Computed values

In3Ga2SbN6 (space group P3m1) by PET-OMAD-S (machine-learned potential) => E_f 0.0 eV/atom